First-principles data

| compound | case | method | remark | result |
|---|---|---|---|---|
| monoclinic hafnium dioxide | La–F defect pair (La_Hf–F_i), defect charge of -2 | r²SCAN | - | atoms-in-molecules (AIM) charge of one oxygen atom 4.0 Å from the defect's center -1.27 e |
| hydroxylated α-cristobalite SiO2(101) (single silanols, 4.9 OH/nm²) | band of the antisymmetric Si-O stretch of O bonded to two Si (one mode per cell) at the reacting site before the step O-SiMe3* + [AlMe2(OiPr)]2 → O-Al2Me3(OiPr)2* + SiMe4 (earlier: SiMe3(NMe2) binds at O-H and loses NMe2 as HNMe2), cell area 1.6 nm² | PBEsol | not checked against measurements | infrared band strength per cell for out-of-plane polarisation 340 km/mol |